Computed values

| Formula | Symmetry | Theory | Remark | net magnetization [μB per atom] |
|---|---|---|---|---|
| BaSc2O | Pm | r2SCAN meta-GGA | the magnetic order is undecided | 0.00 |
| Sn6Cd5MgAs12 | C2, No. 5 | HSE06 hybrid DFT | - | 0.00 |
| Mg5BaGe3 | Cmcm, No. 63 | r2SCAN meta-GGA | - | 0.00 |
| RuB2-type OsB2 | - | r2SCAN+rVV10 | - | 0.00 |
| Ba4Sb2O | Pnma, No. 62 | r2SCAN meta-GGA | - | 0.00 |
| Ti15CuCa16O48 | P-1, No. 2 | r2SCANh | the magnetic order is undecided | 0.01 |
| Mg22Ti6O27 | Cmmm | r2SCAN meta-GGA | the magnetic order is undecided | 0.01 |
| FePO4 | P-1, No. 2 | r2SCAN+U+rVV10 | - | 0.00 |
| tetragonal KSbF6 | P42/mcm, No. 132 | r2SCAN meta-GGA | - | 0.00 |
| SnCaRb2O4 | I-4, No. 82 | r2SCAN+rVV10 | - | 0.00 |
| V14Mo14O76Se | R3 | r2SCAN+rVV10 | - | 0.00 |
| CuInZr2S6 | P-1 | r2SCAN+rVV10 | - | 0.00 |
| CuSO3F | Pbca | HSE06+D3 | - | 0.00 |
| orthorhombic CuTe | - | r2SCAN+D4 | - | 0.00 |
| AlInCu2Te4 | I-4, No. 82 | HSE06 hybrid DFT | - | 0.00 |
| Bi4InMg5 | P-3m1, No. 164 | r2SCAN+rVV10 | - | 0.00 |
| KRu4Rh4Ga6Bi2 | P4/mmm | r2SCAN meta-GGA | - | 0.00 |
| V2W3O14 | R-3m | r2SCAN+U+rVV10 | - | 0.00 |
| AlCu2O2 | P-3m1, No. 164 | r2SCAN meta-GGA | - | 0.00 |
| Rb2CuAl4Si2 | I4/mmm | r2SCAN+rVV10 | - | 0.00 |
| SrBaLi2Sb2 | P-3m1, No. 164 | r2SCANh | - | 0.00 |
| Pt2TlSe3 | P-3m1, No. 164 | r2SCAN+rVV10 | - | 0.00 |
| Nb2Ti2HfC4As | P63/mmc, No. 194 | r2SCAN meta-GGA | - | 0.00 |
| Pt7La15Ge9 | P21/m, No. 11 | r2SCAN meta-GGA | the magnetic order is undecided | 0.04 |